DFT results

Crystal  Case  Theory  Remark  Result
polar Pca2₁ phase of HfO₂ with 3.12 cat.% Ba and compensating vacancies on 1.56% of O sites  (001) thin film, +2% epitaxial strain, one Hf₃₁BaO₆₃ SQS supercell, lowest unconstrained path found for ferroelectric switching of 32 f.u.  r2SCAN+rVV10  -  V_TS per cation 34.62 Å^3; calculated E_gap (at the transition state) 4.36 eV
polar Pca2₁ phase of HfO₂ with 6.25 cat.% Al and compensating vacancies on 1.56% of O sites  (111) layer biaxially strained by +2%, one Hf₃₀Al₂O₆₃ quasirandom cell, no configurational averaging  r2SCAN+rVV10  -  volume per cation 33.43 Å^3; mean polar off-site displacement of the anion sublattice from fluorite 0.207 Å; in-plane film stress, averaged over the two in-plane directions (tensile > 0) 3.5 GPa
wurtzite AlN co-doped with Mg (16.7% of cation sites) and Si (16.7% of cation sites)  (0001) layer biaxially strained by -3%, one Al₃₂Mg₈Si₈N₄₈ quasirandom cell, no configurational averaging  r2SCAN+rVV10  -  volume per cation 20.05 Å^3; lattice parameter ratio c/a 1.677; mean dimensionless internal parameter, u 0.3735; in-plane film stress, averaged over the two in-plane directions (tensile > 0) -15.1 GPa
cubic (B1) AlN with 12.5% Zn on the cation sublattice and 4.17% compensating vacancies on the N sublattice  fully relaxed Al₄₂Zn₆N₄₆ supercell, one special quasi-random structure  r2SCAN+rVV10  -  volume per cation 16.93 Å^3
polar Pca2₁ phase of Hf₀.₅Zr₀.₅O₂ with 6.25 cat.% Y and compensating vacancies on 1.56% of O sites  (001) film with ε_xx = ε_yy = 0% in the film plane, one Hf₁₅Zr₁₅Y₂O₆₃ SQS supercell, homogeneous reversal via space group Pbcm, O atoms traversing the cation planes  r2SCAN+rVV10  -  V_TS per cation 33.15 Å^3; calculated E_gap (at the transition state) 3.87 eV
layered hexagonal (held flat) Al0.83Sc0.17N with Lu on 8.33% of the cation sites  stress-free, one quasi-random Al36Sc8Lu4N48 cell  r2SCAN+rVV10  -  volume per cation 21.57 Å^3; lattice parameter ratio c/a 1.259
non-polar Pbcn phase of HfO₂  pinned to the (001) surface mesh of the polar phase at 0% biaxial strain, own lowest-energy film orientation  r2SCAN+rVV10  -  volume per cation 36.86 Å^3; in-plane film stress, averaged over the two in-plane directions (tensile > 0) 4.9 GPa
wurtzite AlN with Er on 41.7% of the cation sites  stress-free, one quasi-random Al28Er20N48 cell, lowest unconstrained path found for polarization reversal in 48 formula units  r2SCAN+rVV10  4f levels left out  V_TS per cation 26.26 Å^3; c/a at the transition state 1.507; calculated E_gap (at the transition state) 2.78 eV
wurtzite GaN containing 8.33 at.% yttrium relative to total cations  (0001) thin film, +3% epitaxial strain, one Ga₄₄Y₄N₄₈ SQS supercell, lowest unconstrained path found for ferroelectric switching of 48 f.u.  r2SCAN+rVV10  -  V_TS per cation 24.75 Å^3; c/a at the transition state 1.550; calculated E_gap (at the transition state) 1.77 eV
Y-doped, O-deficient Pca2_1 ZrO₂ with Y on 6.25% of cation sites and O vacancies on 1.56% (charge-compensating) plus 1.56% (uncompensated) of the O sites  fully relaxed Zr₃₀Y₂O₆₂ supercell, one special quasi-random structure  r2SCAN+rVV10  -  volume per cation 34.16 Å^3; mean polar off-site displacement of the anion sublattice from fluorite 0.270 Å
Sc/Ta co-substituted Pca2₁ Hf₀.₅Zr₀.₅O₂ (Sc on 12.5% of cation sites, Ta on 12.5% of cation sites)  fully relaxed Hf₁₂Zr₁₂Sc₄Ta₄O₆₄ supercell, one special quasi-random structure  r2SCAN+rVV10  -  volume per cation 33.02 Å^3; mean polar off-site displacement of the anion sublattice from fluorite 0.285 Å
polar Pca2₁ phase of HfO₂ with 6.25 cat.% Ni and compensating vacancies on 3.12% of O sites  0 GPa, one Hf₃₀Ni₂O₆₂ quasirandom supercell, spatially uniform +P to −P switching, tetragonal pathway  r2SCAN+rVV10  the tetragonal structure is distorted  V_TS per cation 33.14 Å^3; calculated E_gap (at the transition state) 2.25 eV
wurtzite Al0.75Sc0.25N with O on 6.25% of the anion sites and compensating vacancies on 2.08% of the cation sites  (0001) film at 0% biaxial strain, one quasi-random Al35Sc12N45O3 cell  r2SCAN+rVV10  -  volume per cation 22.46 Å^3; lattice parameter ratio c/a 1.552; mean dimensionless internal parameter, u 0.3931; in-plane film stress, averaged over the two in-plane directions (tensile > 0) 0.0 GPa
Ti-doped tetragonal Hf₀.₅Zr₀.₅O₂ (P42/nmc) with 37.5% of the cation sites substituted  fully relaxed Ti₁₂Hf₁₀Zr₁₀O₆₄ supercell, one special quasi-random structure  r2SCAN+rVV10  the tetragonal cell is distorted, and is tetragonal only on average  volume per cation 32.43 Å^3
polar orthorhombic Pca2_1 phase of HfO₂ with 12.5% of its cations replaced by Y plane by plane in adjacent planes normal to its a axis and 3.12% of its O sites vacant for charge compensation  uniform switching with interconversion of polar and spacer layers, Hf₂₈Y₄O₆₂ supercell, no external stress  r2SCAN+rVV10  -  V_TS per cation 33.90 Å^3; calculated E_gap (at the transition state) 4.54 eV
wurtzite GaN with Y on 33.3% of the cation sites  (0001) film at +3% biaxial strain, one quasi-random Ga32Y16N48 cell, uniform polarization reversal through the layered hexagonal structure  r2SCAN+rVV10  -  V_TS per cation 25.88 Å^3; c/a at the transition state 1.395; calculated E_gap (at the transition state) 1.60 eV